With r²SCAN+rVV10, we obtain for tetragonal (P42/nmc) Hf₀.₅Zr₀.₅O₂ doped with Mo on 12.5% of the cation sites and charge-compensating vacancies on 6.25% of the cation sites (unstressed, disorder represented by a single Zr₁₄Hf₁₂Mo₄O₆₄ quasirandom cell) (remark: the tetragonal cell is distorted, and is tetragonal only on average) a mean Born effective charge of Mo of 6.39 e, a mean Born effective charge of Hf of 5.40 e, a mean Born effective charge of Zr of 5.41 e and a mean Born effective charge of O of -2.60 e. Calculations on Mo-doped polar orthorhombic (Pca2_1) HfO₂ with Mo on 6.25% of the cation sites and compensating vacancies on 3.12% of the cation sites (unstressed, disorder represented by a single Hf₂₉Mo₂O₆₄ quasirandom cell) with r²SCAN+rVV10 yield a mean Born effective charge of Mo of 6.39 e, a mean Born effective charge of Hf of 5.25 e and a mean Born effective charge of O of -2.58 e.